First-principles data

iron monoboride (FeB) (space group Cmcm), +1% uniaxial deformation along [010]
functional: LDA
orbital moment m_orb of the most strongly magnetic element: 0.042 Bohr magnetons

La4NbAs2Te (space group P2/m)
functional: HSE12
remark: without LO-TO splitting
ω_max(Γ): 182 cm^-1

Ag4SbBi (space group F-43m)
functional: GGA-PBEsol
bulk modulus B0: 93 GPa

C8H8OS2 (space group P-1)
functional: HSE06+D3(BJ)
remark: doubtful: the cell isn't fully relaxed
conduction-band effective mass: 4.03 m_e